Simulation summary

Task: estimate the r2SCAN+rVV10 result for a Mo atom (bonded to 6 C) of intact adsorbed Mo(CO)6 on monoclinic HfO2(-111) hydroxylated to 2.3 bridged and 2.3 terminal OH groups/nm² (adsorbed at an areal density of 0.76/nm²) (remark: a bond of the surface opens).
Answer: smallest bonded Mo–C distance 1.99 Å, longest Mo-C bond distance 2.21 Å and height relative to the topmost heavy atom of the surface before adsorption 2.1 Å